CsRb5Mg5Br2Cl14 (I4mm) by r2SCAN+rVV10 → net magnetization 0.00 μ_B/atom
Fe2Ni3Al intermetallic (P4/mmm) by r²SCAN → net magnetization 1.22 μ_B/atom
Zn2TaN3 (Imm2) by HSE06 → net magnetization 0.00 μ_B/atom
Hg2GeTe3Se (P-4) by r²SCAN → net magnetization 0.00 μ_B/atom
titanium platinum aluminum germanide (Ti4Pt4AlGe3) (P-43m) by r²SCAN → net magnetization 0.06 μ_B/atom
Hf(CO3)2 (P2_1/c) by r²SCAN → net magnetization 0.00 μ_B/atom
SrHfPd2 intermetallic (P4/mmm) by r²SCAN → net magnetization 0.00 μ_B/atom
BeCN2 (I4122) by r²SCAN → net magnetization 0.00 μ_B/atom
K2Li13CuSi4O16 (C2/m) by r²SCAN → net magnetization 0.00 μ_B/atom
Sc5ZrN4 (P2/m) by r2SCAN+rVV10 → net magnetization 0.00 μ_B/atom
Mn3Al4 intermetallic (Immm) by r²SCAN (remark: the magnetic order is undecided) → net magnetization 0.00 μ_B/atom
lead titanium oxide (Pb2Ti3O8) (R-3m) by r²SCAN → net magnetization 0.00 μ_B/atom
Ba3VSe5 (P-3c1) by r2SCAN+rVV10 (remark: the magnetic order is undecided) → net magnetization 0.26 μ_B/atom
sodium nickel germanide (NaNi5Ge3) (P4/mmm) by r²SCAN → net magnetization 0.00 μ_B/atom
BaSb2Te4 (Pnma) by r2SCAN+rVV10 → net magnetization 0.00 μ_B/atom
KNbMo2Se6 (P-62m) by r²SCAN → net magnetization 0.00 μ_B/atom
lead manganese oxide (Pb2MnO4) (P4_2/mbc) by r2SCAN+U → net magnetization 0.00 μ_B/atom
Mg3AsN (P6_3/mmc) by r²SCAN → net magnetization 0.00 μ_B/atom
aluminum titanium oxide (AlTi15O32) (I-4m2) by r2SCAN+U (remark: the magnetic order is undecided) → net magnetization 0.02 μ_B/atom
Ga12SbP11 (Cm) by r2SCAN+rVV10 → net magnetization 0.00 μ_B/atom
olivine-type Mg2SiSe4 by r2SCAN+rVV10 → net magnetization 0.00 μ_B/atom
FeCo3Ga4 intermetallic (Im-3m) by r²SCAN → net magnetization 0.13 μ_B/atom
yttrium tungsten nitride (Y4WN4) (P4/nmm) by r²SCAN → net magnetization 0.00 μ_B/atom
PtGe3O8 (P-42_1m) by r²SCAN → net magnetization 0.00 μ_B/atom